Cu2CdSiTe2Se2 (space group Fmm2), self-trapped electron by r²SCAN+rVV10 (remark: no self-trapped carrier was found) → stabilisation energy of the self-trapped state 0.00 eV
Al$_2$TeSe$_2$ (space group I4$_1$md), electron trapped by its own lattice distortion by r²SCAN+rVV10 → stabilisation energy of the self-trapped state 0.14 eV, level position below the CBM 1.12 eV, distortion energy E$_{dist}$ 0.98 eV
germanium diselenide (space group Fdd2), small hole polaron by r²SCAN+rVV10 → stabilisation energy of the self-trapped state 0.03 eV, energy level above the valence band maximum 0.41 eV, distortion energy E$_{dist}$ 0.38 eV
brannerite-type cadmium metavanadate, small hole polaron by r2SCAN → stabilisation energy of the self-trapped state 0.14 eV, energy level above the valence band maximum 0.66 eV, distortion energy E$_{dist}$ 0.52 eV
C$_{16}$H$_{16}$O$_5$S (space group P$\bar{1}$), small hole polaron by r²SCAN+rVV10 → stabilisation energy of the self-trapped state 0.25 eV, energy level above the valence band maximum 0.60 eV, distortion energy E$_{dist}$ 0.35 eV
Cd$_2$SeS (space group P3m1), electron trapped by its own lattice distortion by r²SCAN+rVV10 (remark: no self-trapped carrier was found) → stabilisation energy of the self-trapped state 0.00 eV
barium disulfide (space group C2/c), small hole polaron by r²SCAN+rVV10 → stabilisation energy of the self-trapped state 0.21 eV, energy level above the valence band maximum 0.60 eV, distortion energy E$_{dist}$ 0.39 eV
GaSe (space group P-6m2), self-trapped hole by r²SCAN+rVV10 (remark: no self-trapped carrier was found) → stabilisation energy of the self-trapped state 0.00 eV
CuTiPSe$_5$ (space group P$\bar{1}$), small hole polaron by r²SCAN+rVV10 → stabilisation energy of the self-trapped state 0.01 eV, energy level above the valence band maximum 0.19 eV, distortion energy E$_{dist}$ 0.18 eV
SrAl2GeO6 (space group C2/c), self-trapped hole by r2SCAN → stabilisation energy of the self-trapped state 0.72 eV, energy level above the valence band maximum 2.47 eV, distortion energy E$_{dist}$ 1.75 eV
RuIn3 (space group P42/mnm), self-trapped electron by r2SCAN (remark: no self-trapped carrier was found) → stabilisation energy of the self-trapped state 0.00 eV
HgCd$_7$Te$_8$ (space group F$\bar{4}$3m), electron trapped by its own lattice distortion by r²SCAN+rVV10 (remark: no self-trapped carrier was found) → stabilisation energy of the self-trapped state 0.00 eV
chalcopyrite InAlAs$_2$, electron trapped by its own lattice distortion by r²SCAN+rVV10 (remark: no self-trapped carrier was found) → stabilisation energy of the self-trapped state 0.00 eV
KLi$_2$AsSe$_4$ (space group I$\bar{4}$2m), small hole polaron by r²SCAN+rVV10 (remark: no self-trapped carrier was found) → stabilisation energy of the self-trapped state 0.00 eV
AcScF6 (space group R-3), self-trapped hole by r2SCAN → stabilisation energy of the self-trapped state 2.25 eV, energy level above the valence band maximum 5.03 eV, distortion energy E$_{dist}$ 2.78 eV, migration barrier 0.49 eV
3R beta-copper(I) thiocyanate, electron trapped by its own lattice distortion by r2SCAN → stabilisation energy of the self-trapped state 0.71 eV, level position below the CBM 1.95 eV, distortion energy E$_{dist}$ 1.24 eV, migration barrier 0.46 eV